Computed values

O impurity at the bcc Mo Σ9 (221)[1-10] symmetric tilt GB, interstitial, 1.12 solute atoms per nm²
functional: r²SCAN
minimum O–Mo separation: 2.05 Å
Bader charge of the O solute: -1.23 e
grain boundary expansion relative to the clean boundary, measured along the boundary normal: 0.05 Å